orthorhombic TiSi [Pnma, #62], vacancy-assisted Ag migration, on the Ti site, paired with a V_Ti, axes b < c < a / r2SCAN meta-GGA / Bader charge of Ag (in the lowest state) -0.16 e / magnetic moment of Ag (in the lowest state) 0 μB / relaxation volume (in the lowest state) 2.5 Å³ / shortest Ag-Si distance (in the lowest state) 2.49 Å / shortest Ag-Ti distance (in the lowest state) 3.14 Å
the second transition state in the aqueous cleavage of the Si-O bond of Si(CH2OH)(OH)2-OSiH3 (a cluster model of a low-k film or a silane's monolayer) by water (helped by H3PO4), 3 further explicit waters, etchant at 1 mol/L, associative path; at this point: Si-O breaks and H transfer / ωB97M-V/SMD//B3LYP-D4 / Si-O Wiberg bond order (bond to the leaving group) 0.41 / intrinsic atomic orbital charge on the central Si 1.75 e / intrinsic atomic orbital charge on the leaving O -0.93 e
Co_6 cluster on monolayer MoTe2, most favorable adsorption geometry found, cluster unreacted with the surface / r2SCAN+rVV10 (remark: this method missed its lab check; an atom lies within the surface; includes the cost of raising sunken adatoms to the surface; a larger cell may hold a lower, longer shape; rests on an intact structure that is metastable against reacting with the surface) / binding energy per atom against isolated adatoms (positive if bound) -0.50 eV / energy to detach one atom as an isolated adatom -0.31 eV
substitutional Rh at a lattice site 0.7 Å below the stepped Mo(321) surface / RPBE on rescaled rev-vdW-DF2 geometries (remark: the same calculation in rev-vdW-DF2 missed its lab check on pure metals) / substitution energy (Rh taken from solid Rh, Mo returned to solid Mo) -0.31 eV / segregation energy (from the like site 4.0 Å deep, negative if this site is favored) -0.78 eV
Pt(MeCp)Me3 adsorbed on hydroxylated wurtzite ZnO(0001), with 5.6 bridging OH per nm², molecular adsorption, coverage 0.92 nm⁻² / HSE06-D3//r2SCAN+rVV10 (remark: not checked against measurements; partly dissociated, with a bond stretched by over 18%; the slab has an unscreened polarization field; a bond of the surface opens) / adsorption energy (negative if bound) -1.51 eV
Ni(111) with an adatom, reaction Ni* + Htfac(g) → Ni(tfac)(g) + 0.5 H2(g) (tfac = trifluoroacetylacetonate) at the added Ni atom (originally bonded to 3 Ni), 1.30 nm² cell / RPBE//r2SCAN+rVV10 (remark: not checked against measurements) / overall reaction energy per atom removed 1.09 eV
gaseous SnMe(OMe), name: methoxo(methyl)tin / binary-encounter-Bethe (BEB) theory on G0W0 levels//ωB97X-D3(BJ) (remark: this method missed its lab check) / peak total electron-impact ionization cross section 12.7 Å²
tetragonal MoSi2 [I4/mmm, #139], anti-site disordering, S = 0.90, where S = 1 is full order and S = 0 a random alloy, magnetic moments started ferromagnetic / LDA on PBEsol geometries (remark: relaxed without spin) / density of states at the Fermi level 0.25 states/(eV atom) / energy above the perfect crystal 0.157 eV/atom
1L Al2Se2Te (α-In2Se3 prototype, bottom→top Se-Al-Se-Al-Te), reversed form, fourfold metal above, in the cell of the polar form with fourfold metal below / HSE06 on r2SCAN+rVV10 geometries (remark: not checked against measurements) / calculated band gap 2.73 eV
F-terminated Si(100)-(2×1) (one F per dimer atom), F atom (bonded to Si of the surface; one of 3 alike) of reacted NF3 (split into N (on Si) and 3 × F (on Si)), adsorption density 0.85 nm⁻² / r2SCAN ΔSCF on r2SCAN+rVV10 geometries (remark: other products may be lower) / core-level F 1s binding energy (from the vacuum level of the adsorbate-free surface, calibrated to one measured line) 693.09 eV
α-cristobalite SiO2(101) with 4.9 single silanols per nm², N atom (in C10H26MoN3O; bonded to H, C and Mo) of the adsorbed product of the step O-Mo(NtBu)2(NMe2)* + H2O → O-Mo(NtBu)(NHtBu)(NMe2)(OH)* (earlier: Mo(NtBu)2(NMe2)2 binds at O-H and loses NMe2 as HNMe2), coverage 0.61 per nm² / HSE06 ΔSCF on r2SCAN+rVV10 geometries (remark: not checked against measurements; the product may have lower forms) / core-level N 1s binding-energy shift (relative to N bonded to C and Mo in gaseous Mo(NtBu)2(NMe2)2) 1.62 eV
interstitial H in amorphous In-W-Zn oxide (In:W:Zn = 3:1:2), mean over sites / HSE06 hybrid DFT (remark: a learned potential made the glass; not checked against measurements; the RPA puts such levels lower in energy; single trapped electrons weren't searched, and may be lower in hybrids) / transition level below conduction band (+1/-1) -0.04 eV / transition level below conduction band (+1/-1, after any downhill hop at each charge) -0.03 eV / transition level below conduction band (+1/-1, counting only the hydride at -1) -0.35 eV
cubic GaSb [F-43m, #216], interstitial copper at the 30° Shockley partial with an antimony core, Burgers vector 1/6⟨112⟩, line along ⟨110⟩, glide plane (111), core structure: glide set, with its core atoms paired along the line, one defect per 17.3 Å of line / HSE06 on r2SCAN geometries (remark: the same calculation in r2SCAN missed its lab check in Si; includes the potential of a charged line, which depends on the cell; an electronic state is unsure) / binding energy to the dislocation (positive if they attract, Fermi level 0.1 eV above the valence band) 0.26 eV / binding energy to the dislocation (positive if they attract, Fermi level 0.65 eV above the valence band) 1.36 eV
amorphous indium-zinc oxide (1:3 In:Zn), O atom (bonded to 4 Zn; 2.75 Å from the defect) at an O vacancy holding one H (charge -1; as H on metal; the missing O was bonded to 1 In and 3 Zn; nearest metals Zn at 1.3 Å, In at 2.0 Å, Zn at 2.1 Å, Zn at 2.3 Å and Zn at 3.1 Å) / LAK on r2SCAN geometries (remark: such values missed their lab check; a learned potential made the glass; it may ionize in a larger cell; metals trap two of the electrons, and in HSE06 such forms are almost never as stable as charge +1) / quadrupole coupling C_Q of ¹⁷O 1.34 MHz
wurtzite GaN [P63mc, #186], In–vacancy complex (In_{Ga}–V_{Ga}), overall spin moment 3 μB when the defect charge is 0, 2 μB when it is -1 / r2SCAN meta-GGA (remark: the spin is unsure; such values missed their lab check) / relaxation energy (charge 0, from the geometry of charge -1) 0.39 eV / Huang Rhys factor (charge 0, from the geometry of charge -1) 11 / effective phonon energy (charge 0, along the 0/-1 configuration coordinate) 25 meV / relaxation energy (charge -1, from the geometry of charge 0) 0.41 eV / Huang Rhys factor (charge -1, from the geometry of charge 0) 11 / effective phonon energy (charge -1, along the 0/-1 configuration coordinate) 28 meV
amorphous indium-gallium oxide (2:1 In:Ga), O atom (bonded to 2 In and 1 Ga at 1.85 to 2.16 Å), melt-quench model no. 3, without defects / r2SCAN meta-GGA (remark: such values missed their lab check; a learned potential made the glass) / quadrupole coupling C_Q of ¹⁷O 5.06 MHz / field-gradient asymmetry η 0.09
pristine surface of amorphous Al2O3, F atom (bonded to Al of the surface) of reacted WF6 (split into F5W (on Al and O) and F (on Al)), adsorption density 0.90 nm⁻² / PBEsol ΔSCF on r2SCAN+rVV10 geometries (remark: its lab check passed, but had no case like this; one small patch, and a learned potential made the glass; other products may be lower) / core-level F 1s binding energy (from the vacuum level of the adsorbate-free surface, calibrated to one measured line) 690.51 eV
Zn2SnO4 (P4122) with 12.5% of the Zn sites occupied by Al (3.1×10²¹ cm⁻³), r2SCAN cell dimensions of the dopant-free crystal, periodic neutral dopants on 6-coordinate sites with O ligands, spin-orbit effects excluded / TASK on r2SCAN geometries (remark: not checked against measurements) / Fermi level above the conduction band edge (undoped host with as many electrons in rigid bands) 1.801 eV / density of states at the Fermi level (undoped host with as many electrons in rigid bands) 3.8e+21 per eV per cm³
monoclinic ZrO2 [P21/c], Ge on Zr's site next to Mg on Zr's site, charge -1, spin 1/2, about C1 symmetry, nucleus: Mg with 6 O at 2.07 to 2.32 Å, part of the defect, 2.91 Å from the atom with the most spin / HSE06 hybrid DFT (remark: this charge is never the stable one; the isotropic part lacks core polarization) / isotropic ²⁵Mg hyperfine coupling a 0.22 MHz / axial ²⁵Mg hyperfine coupling b (A∥ = a + 2b) -0.17 MHz
gas-phase protolysis Ti(NH2)2CpCl + NH3 → Ti(NH2)3Cp + HCl / PBE0-D3(BJ)//ωB97X-D3(BJ) (remark: the same calculation in ωB97M-V missed its lab check on transition metals' reaction enthalpies) / reaction enthalpy at 298 K 102.2 kJ/mol
gaseous IrH(CH3O)Cl(CO)3 / ωB97X-D3(BJ) / dipole moment 4.43 D
HfO2 [Pca21], interstitial H next to interstitial H, charge -2, C1 symmetry, local vibrational mode: the highest of 6 / r2SCAN meta-GGA / harmonic wavenumber 1702 cm-1 / harmonic wavenumber (96-site cell, one k-point) 1706 cm-1 / harmonic wavenumber (D in place of H at both of the defect's H) 1215 cm-1
reduced-density amorphous InGaZnO4 (ρ = 4.75 g cm⁻³), O atom (neighbours Zn at 2.03 Å (which has 5 O), In at 2.04 Å (4 O), In at 2.13 Å (5 O); 2.52 Å from the defect) at an O vacancy (charge +2; the missing O was bonded to 3 In; nearest metals In at 2.2 Å, In at 2.3 Å, In at 2.6 Å, Ga at 3.3 Å and Zn at 3.7 Å), 1 eV smearing, energy calibration from the experimental ZnO peak position / r2SCAN with half a core hole (remark: not checked against measurements; a learned potential made the glass; includes a lasting rearrangement of the glass) / peak cross-section of the O K-edge absorption (1st of 4 peaks) 0.77 Mb / peak cross-section of the O K-edge absorption (2nd of 4 peaks) 0.94 Mb / peak cross-section of the O K-edge absorption (3rd of 4 peaks) 0.82 Mb / peak cross-section of the O K-edge absorption (4th of 4 peaks) 0.61 Mb
otherwise uncovered (110) surface of AlSb, reaction CH3* → CH3(g) (desorption of a radical) at a surface Al atom, an adjacent Sb free of adsorbates, cell area 1.61 nm² / HSE06-D3(BJ)//r2SCAN+rVV10 (remark: not checked against measurements) / desorption energy 1.87 eV